{"compound": "CsK₃Cd₂Sn₂", "space_group": "Pm, no. 6", "method": "r²SCAN", "formation energy per atom [eV per atom]": -0.28}